Simulation summary

r2SCAN+rVV10 gives P63/mmc WSe2(0001) on I4/mmm Tb2O2Te(101) a work of separation W_sep of 0.47 J/m^2, a minimum distance across the interface d_min of 3.09 Å and an interfacial dipole energy of 0.93 eV.

r2SCAN with hybrid band edges predicts that a-Sr0.9Hf0.1O1.1 on a Si substrate (remark: a learned potential made the glass; this method failed its lab check) has a conduction band offset Ec(Sr0.9Hf0.1O1.1) − Ec(Si) of 0.832 eV and a valence band offset Ev(Si) − Ev(Sr0.9Hf0.1O1.1) of 2.399 eV.

r2SCAN gives CdZnTe2 (110) contacted by NiSi2 a γ_int of 1.03 J/m^2.

r2SCAN+rVV10 predicts that TiN (001) on a Zr-terminated CaZrO3 (010) (orthorhombic perovskite structure) substrate has an interfacial distance of 2.11 Å.

r2SCAN with HSE06 band edges gives Yb3Ge5 on AlGaN2(000-1) (remark: this method failed its lab check) a Schottky barrier height for electrons of 2.19 eV and a Schottky barrier height for holes of 2.00 eV.

r2SCAN+rVV10 predicts that the Au (111)/1L-ZrNCl junction has a work per unit area to rigidly separate the interface of 0.361 J/m^2, an interlayer distance of 3.247 Å, a contact work function of 5.328 eV and a change in E_vac after adding the 2D layer of -0.493 eV.

HSE06 + spin-orbit coupling predicts that the interface of GaN with AlGaN (Al content 18.75%) grown on ZnO(0001) (remark: this method failed a lab check: barrier for holes) has a valence band offset Ev(GaN) − Ev(Al0.1875Ga0.8125N) of 0.109 eV.

r2SCAN+rVV10 with HSE06 band edges predicts that Zr (10-11) on top of VFeSb (110) (remark: this method failed a lab check: a barrier's change between two metals on one substrate) has a Schottky barrier height for electrons of 0.62 eV and a Schottky barrier height for holes of 0.82 eV.

r2SCAN with hybrid band edges predicts that a-SiO0.8N0.8 on a 4H-SiC substrate (remark: a learned potential made the glass) has a valence band offset Ev(4H-SiC) − Ev(Si1O0.8N0.8) of 0.931 eV.

r2SCAN+rVV10 predicts that fcc Co (100) on a t-HfO2 (001) substrate (remark: this method failed a lab check: work of separation) has a work of separation W_sep of 1.61 J/m^2.

r2SCAN+rVV10 with HSE06 band edges gives a ZrSe3 (001)/CuScO2 (11-20) stack a valence band offset Ev(ZrSe3) − Ev(CuScO2) of -0.43 eV and a conduction band offset Ec(ZrSe3) − Ec(CuScO2) of -3.14 eV.

r2SCAN+rVV10 with HSE06 band edges gives Cmc21 BaZnF4(010) on P63/mmc AgAlO2(10-10) a valence band offset Ev(BaZnF4) − Ev(AgAlO2) of -3.88 eV and a conduction band offset Ec(BaZnF4) − Ec(AgAlO2) of 0.41 eV.

r2SCAN+rVV10 predicts that R-3 Zn2SiO4(21-31) on P63/mmc Na3As(0001) has a work of separation W_sep of 1.63 J/m^2, a minimum distance across the interface d_min of 2.15 Å and an interfacial dipole energy of 2.26 eV.

r2SCAN+rVV10 with HSE06 band edges gives Au (110) on top of MgAl2O4 (110) (remark: this method failed a lab check: a barrier's change between two metals on one substrate) a Schottky barrier height for electrons of 3.99 eV and a Schottky barrier height for holes of 3.28 eV.

r2SCAN+rVV10 gives Cu (111) on a MgO (110) (rock salt structure) substrate an interfacial distance of 2.20 Å.

r2SCAN+rVV10 with HSE06 band edges predicts that an AlSb (100)/InGaAs2 (100) [zincblende (110)] stack has a valence band offset Ev(AlSb) − Ev(InGaAs2) of 0.22 eV and a conduction band offset Ec(AlSb) − Ec(InGaAs2) of 1.21 eV.

r2SCAN+rVV10 predicts that Ru(0001) on HfO2(001) (baddeleyite structure) (remark: this method failed a lab check: a work of adhesion's change between two substrates) has a work of separation W_sep of 1.64 J/m^2, a work of adhesion (lesser of the work of separation and twice the metal surface energy) of 1.64 J/m^2 and a contact angle θ of 120 deg.

r2SCAN+rVV10 predicts that V2GaC (0001) on a rhombohedral InSe (0001) substrate (remark: this method failed a lab check: work of separation) has a work of separation W_sep of 2.21 J/m^2.

r2SCAN with HSE06 band edges gives the La3Zr/a-Al2O3 interface (remark: a learned potential made the glass; doubtful) a Schottky barrier height for holes of 4.986 eV.

r2SCAN+rVV10 with HSE06 band edges predicts that MoGe2 (001) on top of Li2Se (110) (remark: this method failed a lab check: a barrier's change between two metals on one substrate) has a Schottky barrier height for electrons of 1.34 eV and a Schottky barrier height for holes of 2.34 eV.

r2SCAN+rVV10 predicts that YZn (110) on a CaCrO4 (101) substrate (remark: this method failed a lab check: work of separation) has a work of separation W_sep of 3.53 J/m^2.

r2SCAN+rVV10 with HSE06 band edges predicts that F-43m InAs(110) on Cmce LaOS(201) has a valence band offset Ev(InAs) − Ev(LaOS) of 0.51 eV and a conduction band offset Ec(InAs) − Ec(LaOS) of -1.71 eV.

r2SCAN+rVV10 predicts that F-43m AlSb(110) on P63/mmc SrCuAs(10-10) has a work of separation W_sep of 0.70 J/m^2, a minimum distance across the interface d_min of 2.29 Å and an interfacial dipole energy of 0.49 eV.

r2SCAN+rVV10 predicts that the ZrTe2/1L-MoSSe (S side down) junction has a work per unit area to rigidly separate the interface of 0.269 J/m^2, an interlayer distance of 3.466 Å, a contact work function of 5.034 eV and a change in E_vac after adding the 2D layer of -0.715 eV.